| Formula | Theory | Result |
|---|---|---|
| Σ5(310) boundary in molybdenum modeled in a 2-fold cell with an interstitial sulfur impurity at site 1 | r2SCAN (CP2K, on a learned potential's structure, mesh ang: 28, transmission mesh ang: 130) | specific resistance AR 0.863 fΩ m² |
| (10-13) grain boundary in Ru with a vacancy at the expanded site | PET-MAD (a learned potential, grain ang: 18, relaxed ang: 12) | segregation energy per point defect 0.335 eV; grain boundary energy per unit area 2.49 J/m^2; grain boundary expansion 0.668 Å |